When *Al(C2H5)F → *Al(C2H5) + *F on Ni2Al3(10-11) (Al-terminated) is calculated with RPBE//rev-vdW-DF2 (remark: this method puts whole depositions too far uphill), the reaction energy at infinite separation of the adsorbed species is -0.35 eV.

We ran r2SCAN+rVV10//rev-vdW-DF2 on the surface reaction HF(ads) → F(ads) + H(ads) on Ir(100) (remark: not checked against measurements) and found that its reaction energy at infinite separation of the adsorbed species is -0.71 eV.

We ran rev-vdW-DF2 on the reaction Rh(acac)2* + H* → Rh(acac)* + Hacac* on Rh(100) (Hacac: acetylacetone (enol), acac: acetylacetonate) (remark: this method puts whole depositions too far uphill) and found that its reaction energy at infinite separation of the adsorbed species is -0.21 eV.

When the reaction N2O* → NO* + N* on Mo(110) precovered with 2.3 acac per nm² (1.75 nm² cell, acac: acetylacetonate) is calculated with rev-vdW-DF2 (remark: not checked against measurements; the layer rearranges into a higher form than its reference, and a lower one may exist; an adsorbed state may be short-lived; it may split as it lands; the layer has a lower arrangement that the search missed), the reaction energy at infinite separation of the adsorbed species is -1.90 eV.